1. anatase TiO₂, Co_Ti defect, global-minimum configuration found for each charge state: HSE06 (remark: an unsure charge correction; the supercell may bias an open shell's anisotropy; not checked against measurements) transition level above the valence band top at a hydrostatic volume change of +1.5% (-1/-2) 2.302 eV, transition level above the valence band top at +2% biaxial strain in the (001) plane (-1/-2) 2.203 eV, transition level above the valence band top at +1% strain under uniaxial stress along [100] in the most favourable orientation (-1/-2) 2.344 eV
2. wurtzite GaN, As_N defect, charge +1, spin 1/2, about C1 symmetry, nucleus: Ga with 4 N at 1.96 to 1.97 Å, 3.27 Å from the atom with the most spin: HSE06 (remark: the isotropic part lacks core polarization) principal ⁶⁹Ga hyperfine value (smallest in size) -16.0 MHz, principal ⁶⁹Ga hyperfine value (middle in size) -19.1 MHz, principal ⁶⁹Ga hyperfine value (largest in size) -19.7 MHz
3. Σ17 (530)[001] symmetric tilt grain boundary in CsCl-type IrAl: r2SCAN + Landauer transport (remark: this method missed its lab check on pure metals' clean boundaries; may not be converged) specific resistance 9.35 fΩ m², mean electron reflection probability 74.4 %, Landauer conductance per area 0.07959 ×10¹⁵ S/m²
4. Mo(111)-mediated fragmentation of Al(CH₃)* into Al* and CH₃*: rev-vdW-DF2 Al-C distance in the transition state (breaking bond) 3.51 Å, magnitude of the transition state's imaginary frequency (rigid slab) 54 cm-1, net Bader charge on the adsorbate in the transition state 0.01 e, zero-point correction to the forward barrier -0.02 eV